Computed values

With r2SCAN+rVV10, we obtain for BeMgSe₂ [No. 122] (temperature: 300) a lattice thermal conductivity in its best direction at 300 K by the Boltzmann equation in r2SCAN of 19.39 W/(m K), a mean lattice thermal conductivity with one isotope of each element at 300 K by the Boltzmann equation in r2SCAN of 20.41 W/(m K), a share of the heat-carrying phonons' scattering that is by four-phonon collisions at 300 K by the Boltzmann equation in r2SCAN of 7.5 %, a free path beyond which half of the heat is carried at 300 K by the Boltzmann equation in r2SCAN of 109.0 nm, a lattice thermal conductivity along a at 300 K by the Boltzmann equation in r2SCAN of 19.39 W/(m K) and a lattice thermal conductivity along b at 300 K by the Boltzmann equation in r2SCAN of 19.39 W/(m K).